Computed values

Calculations on a neutral In atom on Si's site in (111) face of silicon capped with hydrogen atoms (slab model with a 1.15 nm² lateral cell) with r²SCAN+rVV10 yield an average In-host bond distance d_avg (surface atomic layer) of 2.59 angstrom, a d_mean of the In–host bonds, In in the 2nd atomic layer of 2.55 angstrom, an average In–host bond length for In in the third atomic layer of 2.55 angstrom, a mean length of the In atom's bonds to the host (in the fourth atomic layer) of 2.53 Å, a mean length of the In atom's bonds to the host (in the eighth atomic layer) of 2.52 Å and a mean length of the In atom's bonds to the host (in the top atomic layer, without that site's H) of 2.47 Å.